Calculated properties

Crystal  Functional  W-H distance (new bond, first product) [angstrom]  W-H Mayer BO (bond formed, product 1)  net atomic charge of W in the first product by Hirshfeld partitioning [e]  Length of the new boron–bromine bond in the second reaction product [angstrom]  Mayer bond order of the new B-Br bond in the second product  B Hirshfeld charge (product 2) [e]
gas-phase ligand-exchange reaction WH2Br3 + BH3 → WH3Br2 + BH2Br  ωB97X-D3(BJ)  1.68  0.96  0.35  1.89  1.34  0.15